{"formula": "TaVTi2Se8", "sg": "P-1", "case": "at the lattice parameters of TaVSn2Se8", "xc": "optB88-vdW", "magnetic moment [μ_B/atom]": 0.17}
{"formula": "Ba3Ta2CrO9", "sg": "P-3m1", "case": "uniaxial strain ε = +2% along [0001]", "xc": "DFT (PBEsol)", "magnetic moment [μ_B/atom]": 0.13}
{"formula": "CoAg", "sg": "P4/nmm", "xc": "HSE06 hybrid DFT", "magnetic moment [μ_B/atom]": 1.00}
{"formula": "CrNi6Sn", "sg": "P4/mmm", "case": "uniaxial strain ε = -1% along [001]", "xc": "r2SCAN meta-GGA", "magnetic moment [μ_B/atom]": 0.27}
{"formula": "VCuTe2", "sg": "P21/m", "case": "spins up-down-up-down", "xc": "DFT-LDA", "magnetic moment [μ_B/atom]": 0.00}
{"formula": "CoRu2Cu", "sg": "P4/mmm", "xc": "r2SCAN-L", "remark": "doubtful", "magnetic moment [μ_B/atom]": 0.30}
{"formula": "Fe4Pt5Ni", "sg": "P4/mmm", "xc": "optPBE-vdW", "magnetic moment [μ_B/atom]": 1.39}
{"formula": "Co2IrNi", "sg": "P4/mmm", "xc": "r2SCAN meta-GGA", "magnetic moment [μ_B/atom]": 1.41}
{"formula": "TiAlTa2O8", "sg": "I-4", "xc": "r2SCAN meta-GGA", "magnetic moment [μ_B/atom]": 0.08}
{"formula": "Cr2NiCu", "sg": "P4/mmm", "xc": "HSE03", "magnetic moment [μ_B/atom]": 0.02}
{"formula": "MnFe5GeGa", "sg": "Amm2", "case": "+1.5% uniaxial strain along [010]", "xc": "r2SCAN-L", "magnetic moment [μ_B/atom]": 1.57}
{"formula": "BaYMn4P4", "sg": "P4/mmm", "case": "at a pressure of 4.5 GPa", "xc": "HSE06 hybrid DFT", "remark": "doubtful: the cell isn't fully relaxed", "magnetic moment [μ_B/atom]": 1.64}
{"formula": "HfVSeTe3", "sg": "Pm", "case": "on the lattice of HfNbSeTe3", "xc": "r2SCAN meta-GGA", "magnetic moment [μ_B/atom]": 0.24}
{"formula": "Co4Ni4N", "sg": "I4/mmm", "case": "+2.4% uniaxial strain along [001]", "xc": "HSE06 hybrid DFT", "magnetic moment [μ_B/atom]": 1.21}
{"formula": "CsRbMnF5", "sg": "Pmmm", "xc": "DFT (PBEsol)", "magnetic moment [μ_B/atom]": 0.50}
{"formula": "TaOsAgO6", "sg": "P312", "case": "ε_biax = -2% in the (0001) plane", "xc": "DFT (PBEsol)", "magnetic moment [μ_B/atom]": 0.20}